Computed values

Compound & Case & Theory & Remark & Solution energy (taking up wurtzite ZnO and giving off monoclinic ZrO2) [eV per Zn] & Magnitude of the change on doping in the vacuum-level step [eV] \\
\hline
a free-standing (100) film of 6 cation layers cut from polar orthorhombic (Pca21) ZrO2 & polar axis c, 1×2 cell, bare, doped with 1 Zn for Zr and 1 O vacancy per 51 Å² cell, dopants in the middle layers & r2SCAN on r2SCAN+rVV10 geometries & not checked against measurements; the doped film is only metastable; includes a rearrangement of a face & 1.669 & 0.17 \\